DFT-r2SCAN gives the (11-2) surface of Pd7Ga3 (space group C2/m) (ending in Pd2Ga over Pd) a work function of 4.73 eV.

r²SCAN with HSE06 band edges gives a F interstitial defect (Fᵢ) in ferroelectric LiTaO₃ (space group R3c) a transition level above valence band (+3/+2) of 1.31 eV, a transition level below conduction band (+3/+2) of 4.07 eV, a transition level above valence band (+2/+1) of 1.41 eV, a transition level below conduction band (+2/+1) of 3.98 eV, a transition level above valence band (+1/-1) of 2.33 eV and a transition level below conduction band (+1/-1) of 3.05 eV.